TiNbB4 (Pmmm, no. 47), m/n superlattice, m = 1, n = 1 / r2SCAN meta-GGA / density 5.736 g/cm³ / mean distance to the nearest neighbour 1.969 Å / lattice constant a 3.069 Å / lattice constant b 3.264 Å / lattice constant c 5.319 Å / mean distance from Ti to its 12 nearest neighbours 2.398 Å